r²SCAN+rVV10//rev-vdW-DF2 gives the reaction Ir(hfac)(CO)2* → Ir(CO)2* + hfac* on Ir(111) precovered with 5.6 CO per nm² (1.61 nm² cell, hfac: hexafluoroacetylacetonate) (remark: the same calculation in rev-vdW-DF2 missed its lab check on clean surfaces' barriers; DFT didn't follow the whole path; the clean surface's value is doubtful) a ΔΔE_TS (covered − clean, each vs. gas phase) of 0.97 eV.
PBEsol on rescaled r²SCAN geometries gives O bound to the Ti vacancy in RuTi (Pm-3m, cubic) (O surrounded by 1 Ru and 4 Ti, one Ru transferred from the Ru to the Ti sublattice, including the cost of creating the vacancy, O from H2O decomposition with H2 evolution, removed Ti relative to the pure element) (remark: not checked against measurements) an energy of solution ΔE_sol (ZPE not included) of 3.44 eV and a dissolution energy with r2SCAN zero-point correction of 3.23 eV.
DFT-HSE06 predicts that gallium-site manganese next to a fluorine interstitial in α-GaN (lowest-energy configuration for each charge state) (remark: not checked against measurements) has a defect level E(+1/0) − Ev, hydrostatic strain with ΔV/V₀ = -1.5% of 0.510 eV, a defect level E(+1/0) − Ev, hydrostatic strain with ΔV/V₀ = +1.5% of 0.483 eV, a defect level E(+1/0) − Ev, (001) biaxial strain of -2% of 0.340 eV, a defect level E(+1/0) − Ev, (001) biaxial strain of +2% of 0.506 eV, a Fermi level above EV at which the stable charge state changes between +1 and 0, for the lowest-energy defect orientation at -1% strain under uniaxial stress along [100] of 0.425 eV and a Fermi level above EV at which the stable charge state changes between +1 and 0, for the lowest-energy defect orientation at +1% strain under uniaxial stress along [100] of 0.481 eV.
r²SCAN+rVV10 gives an O atom (in C4H10AlO3; bonded to 2 O) of the adsorbed product of the step O-AlEt2* + O3 → O-AlEt(CH2CH2-OOOH)* (earlier: AlEt3 monomer binds at O-H and loses Et as C2H6) on α-cristobalite SiO2(101) slab with single (Q3) silanols at a coverage of 4.9 nm⁻² (adsorbed at an areal density of 0.61/nm²) (remark: the product may have lower forms) a minimum O–O bond length of 1.43 Å, a longest O-O bond distance of 1.44 Å and a z − z(top heavy atom of the adsorbate-free surface) of 1.8 Å.
RPBE on r²SCAN geometries predicts that Hf_Ti in a-TiB2 (site average) (remark: not checked against measurements; a learned potential made the glass) has an E_sub (vs. bulk Hf and bulk Ti) of 0.39 eV.
rev-vdW-DF2 predicts that the elementary step HI* → H* + I* on Cl/Mo(110) (Cl precoverage 8.9 nm⁻²) (supercell area of 1.12 nm²) (remark: not checked against measurements; the layer rearranges into a higher form than its reference, and a lower one may exist) has a reaction energy with each species adsorbed separately of -0.75 eV.
transition-state theory on r²SCAN+rVV10 predicts that the reaction Hf-O + NH3 → Hf-NH2 + H-O of one molecule with one Hf-O bond in amorphous Hf2Si2O5N2 (at one 1.89 Å bond picked as typical, with the attacked Hf bonded to 3 O and 2 N, and the leaving O to 1 Si and 1 Hf at an angle of 157° to the bond) (remark: not checked against measurements; a learned potential made the glass; the search is unsure in glasses with a metal; the attacked bond doesn't fully break; no tunnelling or back reaction) has a log10 of the rate constant in s⁻¹ from the pre-reaction complex at 400 °C of -5.4, a log10 per-bond rate (s⁻¹, equilibrated with 1 bar of gas, 400 °C) of -9.0, a log10 of the rate constant in s⁻¹ from the pre-reaction complex at 900 °C of 2.4 and a log10 per-bond rate (s⁻¹, equilibrated with 1 bar of gas, 900 °C) of -2.8.
DFT-r2SCAN predicts that interstitial O at the Σ9 (221)[1-10] symmetric tilt grain boundary in diamond-cubic Si (most stable site, charge 0, one solute atom per 1.33 nm²) has a d_min(O-Si) at the O solute of 1.64 Å and a Voronoi atomic volume of segregated O of 20.0 Å^3.
RPBE//rev-vdW-DF2 predicts that the elementary step SiH2(CH3)2* + * → SiH(CH3)2* + H* on Co(0001) (remark: it probably has a faster way to split; no saddle was found on the path; further bonds break past the saddle; the top lies below the separated reactants or products) has a maximum energy along the proposed reaction path, relative to the gas-phase reactant of 0.18 eV.
r²SCAN on HSE06 geometries gives hafnium-site lutetium next to a lithium interstitial in monoclinic HfO2 (P21/c, monoclinic) (charge +1, spin 1/2, about C1 symmetry, nucleus: O with 3 Hf at 2.06 to 2.14 Å, 2.65 Å from the atom with the most spin) (remark: in a test radical the isotropic part was over 25% off the all-electron value) a ¹⁷O Fermi contact term of -11.7 MHz and an axial component of the ¹⁷O hyperfine tensor, (A∥ − A_iso)/2 of -14.3 MHz.
HSE06-D3(BJ) on r²SCAN+rVV10 geometries gives one Se atom on free-standing graphene with a single C vacancy whose 3 rim atoms are replaced by N (at the point of landing) a net magnetic moment of 1 μ_B.
HSE06 ΔSCF on r²SCAN geometries gives a Zn atom (neighbours O at 1.97, 1.99 and 2.00 Å; H at 1.58 Å; nearest metal Zn at 2.91 Å; 1.58 Å from the defect) at an O vacancy holding one H (charge -1; as H on metal; the missing O was bonded to 1 In, 1 Ga and 2 Zn; nearest metals In at 1.7 Å, Zn at 2.1 Å, Zn at 2.2 Å, Ga at 2.6 Å and Ga at 3.5 Å) in non-crystalline In–Ga–Zn oxide with [In]:[Ga]:[Zn] = 1:1:2 (remark: not checked against measurements; a learned potential made the glass; metals trap two of the electrons, and in HSE06 such forms are almost never as stable as charge +1; without the cell's charged background, about 0.2 eV higher per unit of positive charge) a ΔBE(Zn 2p) relative to the Zn mean in the defect-free film of 0.35 eV.
DFT-HSE06 predicts that boron-site magnesium in cubic BN (charge 0, spin 1/2, about C3v symmetry, nucleus: N with 4 B at 1.56 Å, 4.85 Å from the atom with the most spin, mean of 3 alike) has an isotropic ¹⁴N hfcc of 0.88 MHz, an axial part b of the ¹⁴N hyperfine interaction (A∥ = a_iso + 2b) of 0.78 MHz, a ¹⁴N nuclear quadrupole coupling constant of 0.07 MHz, a local spin population from Voronoi analysis of 0.011 electrons and an atomic p spin population ρp (PAW sphere) of 0.009 electrons.
r²SCAN+rVV10 on rescaled rev-vdW-DF2 geometries gives S in-diffusion at the Si-terminated (011) surface of MnP-type RhSi (axes b < a < c, 1.3 S atoms/nm², from its most stable site on the surface to that up to 2.15 Å deep) (remark: not checked against measurements; the saddle leads to a state with a displaced host atom) an overall activation energy (no ZPE) of 4.15 eV.
LAK on r²SCAN geometries predicts that heavily B-doped Si3Ge (P-4m2) with 0.521% substitution on the Si sublattice (1.9×10²⁰ cm⁻³) (ordered alloy, q = 0 dopants in a periodic supercell, 4 Si first neighbours, undoped-host r2SCAN lattice parameters, -42m site symmetry, scalar-relativistic) (remark: not checked against measurements; another form is close in energy, and other methods may prefer it) has an EV − EF of 0.118 eV and an EC − EF of 1.028 eV.
HSE06-D3(BJ)//r²SCAN+rVV10 gives the etch step CH3Cl(g) → CH3 (on 1 Sb) + Cl (on 1 Ga) (CH3Cl breaking its C-Cl bond) on GaSb(110) (clean surface) (cell area 1.58 nm²) (remark: not checked against measurements) an E(TS) − E(adsorbed reactants) of 0.62 eV, an ETS (relative to separated reactants) of 0.07 eV, an activation energy of the reverse reaction of 1.57 eV and an effective barrier (largest energy rise from an earlier to a later state along the pathway) of 0.62 eV.